Q: What does HSE06-D3(BJ)//r²SCAN+rVV10 give for the reaction N-H* + Ru(dmbd)(CO)3 → N-Ru(CO)3(dmbd·H)* (Ru(dmbd)(CO)3 = tricarbonyl(2,3-dimethylbutadiene)ruthenium) on AlN(0001), with NH2 on three in four of the top Al atoms and NH3 on the rest (1.00 nm² cell) (remark: not checked against measurements; includes a surface proton's move; the polar slab has an unscreened field)?
A: The energy change of reaction from isolated reactants to adsorbed products is 1.88 eV.